With r²SCAN+rVV10, we obtain for P-3m1 ZrS2(0001) on I-42m Cu2CdGeTe4(001) a work of interfacial separation of 0.365 J/m^2, a shortest distance across the interface of 2.28 Å and a potential step due to the interface dipole of 0.818 eV.
Calculations on Pnma Pt2Ge3(100) on F-43m DyNiSb(110) with r²SCAN+rVV10 with HSE06 band edges (remark: this method failed a lab check: a barrier's change between two metals on one substrate; 4f levels left out) yield an electron Schottky barrier of 0.247 eV and a hole Schottky barrier of 0.185 eV.